Simulation summary

Calculations on Ba₂PbSrO₄ [P4/mmm] with TM yield a hole mass (harmonic mean over directions) of 0.207 m_e.

Calculations on As₄Te₄SeS [P2/m] with rVV10 (remark: doubtful) yield a hole mass (harmonic mean over directions) of 0.235 m_e.

With GGA-PBEsol, we obtain for AcRhH₆ [R-3m] (remark: doubtful) a hole mass (harmonic mean over directions) of 0.445 m_e.

With GGA-PBEsol, we obtain for Sc₂InAlN₄ [Cmmm] a hole mass (harmonic mean over directions) of 0.301 m_e, a shear modulus (Hill average) of 144.8 GPa, a Young's modulus (Hill average) of 353.0 GPa, a Poisson's ratio (Hill average) of 0.219 and a longitudinal speed of sound in a polycrystal of 8.537 km/s.

With HSE06 hybrid DFT, we obtain for In₃Ga₅Sb₈ [I-4m2] a hole mass (harmonic mean over directions) of 0.064 m_e and an energy of mixing from InSb and GaSb in the F-43m structure of 19.06 meV/atom.

With r²SCAN+rVV10, we obtain for CsRb2InBr2Cl2 [P2/m] (remark: doubtful) a hole mass (harmonic mean over directions) of 2.022 m_e.

With r²SCAN+D3(BJ), we obtain for AlPSeS₂ [C2/m] (remark: doubtful) a hole mass (harmonic mean over directions) of 0.540 m_e.

Calculations on Bi₄O₄TeS [Cmmm] with r2SCAN meta-GGA yield a hole mass (harmonic mean over directions) of 0.483 m_e and a highest zone-centre vibration of the computed cell of 468.2 cm⁻¹.

Calculations on MgCd₃SeTe₃ [Pm] with GGA-PBEsol yield a hole mass (harmonic mean over directions) of 0.197 m_e, a shear modulus (Hill average) of 13.74 GPa, a Young's modulus (Hill average) of 37.16 GPa, a Poisson's ratio (Hill average) of 0.352 and a longitudinal speed of sound in a polycrystal of 3.371 km/s.

With r2SCAN meta-GGA, we obtain for Pb2Zn3S2Te3 [R3m] a hole mass (harmonic mean over directions) of 0.343 m_e.

With r2SCAN meta-GGA, we obtain for Li₄Ag₄Se₃S [Cm] a hole mass (harmonic mean over directions) of 0.335 m_e, a highest zone-centre vibration of the computed cell of 393.7 cm⁻¹ and an energy of mixing from LiAgS and LiAgSe in the Pmn21 structure of 1.460 meV/atom.

With r2SCAN meta-GGA, we obtain for Cs₂TlInCl₄ [P2/m] (remark: doubtful) a hole mass (harmonic mean over directions) of 1.663 m_e.

Calculations on Sr₆SbAs₂Br₃ [C2/m] with mTASK yield a hole mass (harmonic mean over directions) of 0.967 m_e.

Calculations on Na2HgS2 [I4/mmm] with r2SCAN meta-GGA (remark: doubtful) yield a hole mass (harmonic mean over directions) of 1.134 m_e.

With r2SCAN meta-GGA, we obtain for KSnAlF₆ [P1] (remark: doubtful) a hole mass (harmonic mean over directions) of 2.209 m_e.

With DFT-LDA, we obtain for MgZnCdSe₃ [P1] a hole mass (harmonic mean over directions) of 0.257 m_e.

Calculations on Cu₃In₂ScO₆ [C2/m] with GGA-PBEsol (remark: doubtful) yield a hole mass (harmonic mean over directions) of 2.807 m_e.

With r2SCAN meta-GGA, we obtain for CaAl2Te4 [Cccm] (remark: doubtful) a hole mass (harmonic mean over directions) of 0.490 m_e.

With r2SCAN meta-GGA, we obtain for Sr₂Sc₂Si₂PN₅ [P1] (remark: doubtful) a hole mass (harmonic mean over directions) of 1.491 m_e.

With r2SCAN meta-GGA, we obtain for InAl₅As₃P₃ [P3m1] a hole mass (harmonic mean over directions) of 0.320 m_e.

Calculations on SnTiO₃ [P2₁/m] with rVV10 yield a hole mass (harmonic mean over directions) of 1.513 m_e, a shear modulus (Hill average) of 26.45 GPa, a Young's modulus (Hill average) of 66.53 GPa, a Poisson's ratio (Hill average) of 0.257 and a longitudinal speed of sound in a polycrystal of 4.117 km/s.

With GGA-PBEsol, we obtain for TiSnPt₂S₇Te [Cm] (remark: doubtful: the gap is so narrow that the bands may be inverted) a hole mass (harmonic mean over directions) of 0.551 m_e.

Calculations on LuInOSe₂ [P4/nmm] with r2SCAN meta-GGA (remark: doubtful) yield a hole mass (harmonic mean over directions) of 0.812 m_e.

Calculations on KB₂NbO₆ [R-3] with r2SCAN meta-GGA (remark: doubtful) yield a hole mass (harmonic mean over directions) of 3.549 m_e.